Computed values

[HISS] wurtzite ZnO [P63mc], Ag on Zn's site next to a vacancy of O, net spin 1 μB at charge +2 and 0 μB at charge +1 (remark: this method missed its lab check): ε(+2/+1) − E_v = 0.59 eV, E_c − ε(+2/+1) = 2.87 eV
[harmonic transition-state theory on optB88-vdW//rev-vdW-DF2] elementary step CH₃CH₂I* ⟶ CH₃CHI* + H* on a Ru(0001) surface precovered with 2,4-dimethylpentadienyl (C7H11) at 1.3 nm⁻², 1.59 nm² cell, dmpd: 2,4-dimethylpentadienyl (remark: the same calculation in rev-vdW-DF2 missed its lab check on clean surfaces' barriers; only an estimate, as no saddle converged; further bonds break past the saddle): log10(k_1/s⁻¹), forward step, T = 200 °C = 3.4, log10(k_1/s⁻¹), forward step, T = 300 °C = 5.1, log10(k_1/s⁻¹), forward step, T = 400 °C = 6.2, log10 of the site-normalized backward rate constant in s⁻¹ at unit coverages, 300 °C = 5.0